Simulation summary

formula, symmetry, system, theory, strain energy [meV per atom], mean in-plane normal stress in the tension-positive convention [GPa]
BN, Fmm2, -1.2% biaxial strain in the (010) plane, r²SCAN+rVV10, 9.489, -14.32